First-principles data

## monoclinic CaCl$_6$Zn$_2$ (space group C2/m)
r2SCAN+rVV10 results
E$_{form}$: -1.84 eV/atom